Calculated properties

With HSE06 on r²SCAN geometries, we obtain for a Ga atom (neighbours O at 1.80, 1.86 and 1.98 Å; H at 1.55 Å; nearest metal Zn at 2.77 Å; 1.55 Å from the defect) at an O vacancy holding one H (charge -1; as H on metal; the missing O was bonded to 2 Ga and 1 Zn; nearest metals Ga at 1.6 Å, Zn at 1.6 Å, Ga at 1.9 Å, Zn at 3.6 Å and Ga at 3.8 Å) in a-InGaZnO₄ (remark: such values missed their lab check; a learned potential made the glass; metals trap two of the electrons, and in HSE06 such forms are almost never as stable as charge +1; includes a lasting rearrangement of the glass; the sign means little, as η is near 1) a quadrupole coupling C_Q of ⁷¹Ga of 29.7 MHz and a field-gradient asymmetry η of 0.90.